Simulation summary

When Mn2HgC (space group R-3m) is calculated with mBEEF, the near-Fermi-level density of states (DOS, window half-width ≈ 0.2 eV) is 0.393 states/eV per atom, the Fermi velocity averaged over the Fermi surface is 4.527 10⁵ m/s, the degree of spin polarisation around E$_{F}$ is -23.93 % and the largest local spin magnetic moment μ$_{spin}$ is 2.946 Bohr magnetons. We ran rMS-RPBEl on CuGaTe$_{2}$ (copper gallium telluride) (space group #6) ((001) biaxial strain, ε = +0.8%) and found that its near-Fermi-level density of states (DOS, window half-width ≈ 0.2 eV) is 0.034 states/eV per atom. We ran r²SCAN+D3(BJ)-ATM on TaCu$_{5}$ (space group #65) (cell parameters taken from TaRh$_{5}$) and found that its near-Fermi-level density of states (DOS, window half-width ≈ 0.2 eV) is 0.734 states/eV per atom. We ran HSE06 on SrWPO$_{2}$ (space group #123) (at 4 gigapascals) and found that its near-Fermi-level density of states (DOS, window half-width ≈ 0.2 eV) is 0.175 states/eV per atom. When Mo$_{4}$Co$_{3}$Ir (space group #25) is calculated with SCAN+rVV10, the near-Fermi-level density of states (DOS, window half-width ≈ 0.2 eV) is 0.880 states/eV per atom. When Ti3Fe4Ga (space group P4/mmm) is calculated with HSE06 (remark: doubtful), the near-Fermi-level density of states (DOS, window half-width ≈ 0.2 eV) is 0.260 states/eV per atom. We ran HSE06 on LiNiC2O6 (space group R-3) (remark: doubtful: the run may have ended in a false, metastable or unconverged electronic or spin state) and found that its near-Fermi-level density of states (DOS, window half-width ≈ 0.2 eV) is 0.112 states/eV per atom and its degree of spin polarisation around E$_{F}$ is 100 %. We ran LDA on WNi5Al4 (space group P4/mmm) and found that its near-Fermi-level density of states (DOS, window half-width ≈ 0.2 eV) is 0.583 states/eV per atom. When NbO$_{2}$ (niobium dioxide) (space group #141) ((001) biaxial strain, ε = -1.5%) is calculated with LAK, the near-Fermi-level density of states (DOS, window half-width ≈ 0.2 eV) is 0.211 states/eV per atom. We ran TASK on Pb$_{2}$SiGe$_{2}$ (space group #160) and found that its near-Fermi-level density of states (DOS, window half-width ≈ 0.2 eV) is 0.251 states/eV per atom. We ran r2SCAN on Zr$_{5}$Si$_{4}$ (space group #166) ((0001) biaxial strain, ε = +1.5%) and found that its near-Fermi-level density of states (DOS, window half-width ≈ 0.2 eV) is 0.342 states/eV per atom and its average in-plane stress (σ$_{xx}$ + σ$_{yy}$)/2 (tensile > 0) is 1.548 GPa. When Zr$_{4}$Pd$_{5}$In (space group #123) (+1% [110] uniaxial strain) is calculated with HSE06, the near-Fermi-level density of states (DOS, window half-width ≈ 0.2 eV) is 0.661 states/eV per atom, the strain energy is 0.522 meV/atom and the applied uniaxial stress (σ > 0 for tension) is 1.040 GPa. When TlCuO$_{2}$ (space group #194) is calculated with AM05, the near-Fermi-level density of states (DOS, window half-width ≈ 0.2 eV) is 0.698 states/eV per atom. We ran r2SCAN on Ta4AlSn (space group I422) (on the lattice of Ta4AlGe) and found that its near-Fermi-level density of states (DOS, window half-width ≈ 0.2 eV) is 0.592 states/eV per atom. We ran PBEsol on Ba2Ga3Al4Ge (space group P-4m2) (+3% biaxial strain in the (001) plane) and found that its near-Fermi-level density of states (DOS, window half-width ≈ 0.2 eV) is 0.280 states/eV per atom and its average in-plane stress (σ$_{xx}$ + σ$_{yy}$)/2 (tensile > 0) is 2.751 GPa. When Ga$_{2}$B$_{2}$As$_{3}$Sb (space group #156) ((10-10) biaxial strain, ε = +2%) is calculated with MS2, the near-Fermi-level density of states (DOS, window half-width ≈ 0.2 eV) is 0.168 states/eV per atom. When PbHg$_{2}$SeTe$_{2}$ (space group #139) is calculated with LDA, the near-Fermi-level density of states (DOS, window half-width ≈ 0.2 eV) is 0.407 states/eV per atom. When In$_{5}$N$_{4}$Sb (space group #160) is calculated with r2SCAN, the near-Fermi-level density of states (DOS, window half-width ≈ 0.2 eV) is 0.118 states/eV per atom. When PtPdGeSi (space group #6) (+1% [001] uniaxial strain) is calculated with rSCAN, the near-Fermi-level density of states (DOS, window half-width ≈ 0.2 eV) is 0.254 states/eV per atom. We ran PBEsol on Fe$_{2}$Pd$_{3}$Pt$_{2}$Ni (space group #38) (-1.5% [010] uniaxial strain) and found that its near-Fermi-level density of states (DOS, window half-width ≈ 0.2 eV) is 1.032 states/eV per atom, its degree of spin polarisation around E$_{F}$ is -37.20 %, its largest local spin magnetic moment μ$_{spin}$ is 2.909 Bohr magnetons and its applied uniaxial stress (σ > 0 for tension) is -4.285 GPa. When Ag$_{3}$Cu$_{3}$Ga$_{2}$ (space group #47) (cell parameters taken from Pd$_{3}$Cu$_{3}$Ga$_{2}$) is calculated with r2SCAN, the near-Fermi-level density of states (DOS, window half-width ≈ 0.2 eV) is 0.259 states/eV per atom. When NiRu$_{6}$Al (space group #123) (cell parameters taken from NiCu$_{6}$Al) is calculated with mBEEF, the near-Fermi-level density of states (DOS, window half-width ≈ 0.2 eV) is 1.049 states/eV per atom. When Pt$_{2}$TaS$_{6}$ (space group #12) is calculated with r²SCAN+rVV10, the near-Fermi-level density of states (DOS, window half-width ≈ 0.2 eV) is 0.546 states/eV per atom. We ran HSE06 on Sc$_{3}$BiN (space group #221) (cell parameters taken from Sc$_{3}$InN) and found that its near-Fermi-level density of states (DOS, window half-width ≈ 0.2 eV) is 0.621 states/eV per atom, its G$_{VRH}$ is 59.70 GPa, its E$_{VRH}$ is 153.3 GPa, its second-order elastic constant C$_{11}$ is 194.2 GPa, its second-order elastic constant C$_{12}$ is 80.35 GPa and its second-order elastic constant C$_{44}$ is 61.61 GPa. When W$_{2}$CoB$_{2}$ (space group #127) is calculated with PBEsol+SOC, the near-Fermi-level density of states (DOS, window half-width ≈ 0.2 eV) is 0.647 states/eV per atom. When IrCu$_{5}$ (space group #123) is calculated with LDA, the near-Fermi-level density of states (DOS, window half-width ≈ 0.2 eV) is 0.644 states/eV per atom. We ran LDA on tetragonal dimolybdenum boride (space group #140) (+1% axial strain along [001] at fixed cross-section) and found that its near-Fermi-level density of states (DOS, window half-width ≈ 0.2 eV) is 0.718 states/eV per atom. When PtNb$_{2}$S$_{4}$Se$_{2}$ (space group #12) is calculated with HSE06+D3(BJ), the near-Fermi-level density of states (DOS, window half-width ≈ 0.2 eV) is 0.133 states/eV per atom. We ran MS1 on VFeCoGa (space group #216) (-0.8% [001] uniaxial strain) and found that its near-Fermi-level density of states (DOS, window half-width ≈ 0.2 eV) is 0.490 states/eV per atom, its Fermi velocity averaged over the Fermi surface is 2.075 10⁵ m/s, its degree of spin polarisation around E$_{F}$ is 99.33 %, its largest local spin magnetic moment μ$_{spin}$ is 0.807 Bohr magnetons, its strain energy is 0.130 meV/atom and its applied uniaxial stress (σ > 0 for tension) is -0.204 GPa. When Ti$_{2}$VNi$_{3}$ (space group #166) (-1% [1-100] uniaxial strain) is calculated with vdW-DF2, the near-Fermi-level density of states (DOS, window half-width ≈ 0.2 eV) is 1.402 states/eV per atom. We ran r²SCAN+SOC on CaLa2Ag6 (space group P6/mmm) and found that its near-Fermi-level density of states (DOS, window half-width ≈ 0.2 eV) is 0.722 states/eV per atom. When In5PBi2Sb2 (space group I-4m2) is calculated with N12, the near-Fermi-level density of states (DOS, window half-width ≈ 0.2 eV) is 0.061 states/eV per atom.